Formula, Space group, System, Method, Cell volume per atom [A^3/atom]
ordered Sn₀.₅Ge₀.₅, "P6₃mc, no. 186", -0.5% strain applied along the [0001] axis, DFT (r2SCAN), 28.6